Computed values

At the DFT-PBEsol level, the band of the Hf-C stretch of CH3 bonded to Hf (mixed with the Hf-O stretch of O bonded to C and Hf; one mode per cell) at the reacting site after the step O-H* + Hf(MeCp)2Me(OMe) → O-Hf(MeCp)Me(OMe)* + MeCpH on low-cristobalite SiO2(101) (single-silanol coverage: 4.9 nm⁻²) (1.6 nm² cell) (remark: not checked against measurements; the product may have lower forms; rough, from few k-points) shows an in-plane IR intensity per cell (x + y) of 55 km/mol.